Simulation summary

Ga4InMgS8 (space group F-43m, no. 216), -1% uniaxial strain along [111] / CHGNet 0.3.0 (machine-learned potential) / energy relative to the unstrained structure 0.298 meV/atom / uniaxial stress (+ tensile, − compressive) -0.477 GPa
Al2Ga2PAs3 (space group Fmm2, no. 42), -1.5% biaxial strain in the (001) plane / r²SCAN+D4 / energy relative to the unstrained structure 4.100 meV/atom / mean in-plane stress (negative in compression) -2.031 GPa
Ba4SSe3 (space group Cmmm), -1.2% biaxial strain in the (100) plane / r2SCAN / energy relative to the unstrained structure 2.529 meV/atom / mean in-plane stress (negative in compression) -0.958 GPa
4H hexagonal Ag, +2% biaxial strain in the (0001) plane / optB88-vdW (remark: doubtful) / energy relative to the unstrained structure 7.896 meV/atom
KB3S5 (space group P1, no. 1), -1.2% uniaxial strain along [010] / r²SCAN+D3(BJ) / energy relative to the unstrained structure 1.702 meV/atom / uniaxial stress (+ tensile, − compressive) -1.965 GPa
Sr3CaO4 (space group Pm-3m), +0.5% uniaxial strain along [001] / PET-OMat-S (machine-learned potential) / energy relative to the unstrained structure 0.167 meV/atom / uniaxial stress (+ tensile, − compressive) 0.673 GPa
stannite Cu2CdSnS4 (space group I-42m), +2.4% uniaxial strain along [001], other dimensions held / PBEsol / energy relative to the unstrained structure 3.410 meV/atom / uniaxial stress (+ tensile, − compressive) 2.172 GPa
AgSeO3 (space group P21/m, no. 11), +4.5% biaxial strain in the (001) plane, other dimensions held / PBEsol / energy relative to the unstrained structure 22.59 meV/atom / mean in-plane stress (negative in compression) 5.636 GPa
β-GaN, +2.25% uniaxial strain along [111], other dimensions held / Stillinger-Weber (force field) / energy relative to the unstrained structure 6.637 meV/atom / uniaxial stress (+ tensile, − compressive) 8.176 GPa
InGaBP3 (space group P3m1), -3% uniaxial strain along [0001], other dimensions held / PBEsol / energy relative to the unstrained structure 12.17 meV/atom / uniaxial stress (+ tensile, − compressive) -6.973 GPa
Al6PdCa (space group P4/mmm, no. 123), -2.4% biaxial strain in the (001) plane / MACE-MPA-0 (machine-learned potential) / energy relative to the unstrained structure 7.123 meV/atom / mean in-plane stress (negative in compression) -2.464 GPa
Ag2PdNiO4 (space group P2/m, no. 10), +2% biaxial strain in the (001) plane / BEEF-vdW / energy relative to the unstrained structure 4.940 meV/atom / mean in-plane stress (negative in compression) 3.007 GPa
AlInScN3 (space group P3m1, no. 156), -1% biaxial strain in the (0001) plane / r²SCAN+rVV10 / energy relative to the unstrained structure 3.718 meV/atom / mean in-plane stress (negative in compression) -5.432 GPa
MoYO3 (space group Pnma, no. 62), +2.4% uniaxial strain along [001] / CHGNet 0.3.0 (machine-learned potential) (remark: not the ground state) / energy relative to the unstrained structure 2.052 meV/atom / uniaxial stress (+ tensile, − compressive) 2.160 GPa
B1 MgO, +4.5% shear strain between [001] and [110] / r2SCAN / energy relative to the unstrained structure 9.199 meV/atom / shearing stress 7.051 GPa
γ-Si3N4, +3.6% shear strain between [001] and [110] / MACE-MPA-0 (machine-learned potential) / energy relative to the unstrained structure 11.90 meV/atom / shearing stress 12.35 GPa
ordered Ge0.5Si0.5C (space group P-6m2, no. 187), -1% uniaxial strain along [11-20] / r²SCAN+D3(BJ) / energy relative to the unstrained structure 2.159 meV/atom / uniaxial stress (+ tensile, − compressive) -4.555 GPa
BiTaNa2O6 (space group R3, no. 146), -0.8% biaxial strain in the (0001) plane / PBEsol / energy relative to the unstrained structure 1.095 meV/atom / mean in-plane stress (negative in compression) -1.768 GPa
PbCsBr3 (space group R-3c, no. 167), -1.5% biaxial strain in the (0001) plane / PBEsol / energy relative to the unstrained structure 1.572 meV/atom / mean in-plane stress (negative in compression) -0.418 GPa
ordered Ga0.5Al0.5As (space group P3m1, no. 156), +1% biaxial strain in the (0001) plane / LDA / energy relative to the unstrained structure 2.119 meV/atom / mean in-plane stress (negative in compression) 1.661 GPa
ordered Mg0.75Cd0.25S (space group P-43m, no. 215), -2.25% uniaxial strain along [001], other dimensions held / PBEsol / energy relative to the unstrained structure 2.870 meV/atom / uniaxial stress (+ tensile, − compressive) -1.644 GPa
AlGaSc3N5 (space group R3m, no. 160), -3% uniaxial strain along [0001] / r2SCAN / energy relative to the unstrained structure 10.03 meV/atom / uniaxial stress (+ tensile, − compressive) -8.056 GPa
ordered Mg0.5Zn0.5O (space group R-3m, no. 166), +1.8% shear strain between [0001] and [11-20] / PET-MAD-S 1.6 (machine-learned potential) / energy relative to the unstrained structure 0.737 meV/atom / shearing stress 1.364 GPa
CdSb2 (space group I4122, no. 98), +0.75% biaxial strain in the (110) plane / r2SCAN / energy relative to the unstrained structure 0.878 meV/atom / mean in-plane stress (negative in compression) 0.573 GPa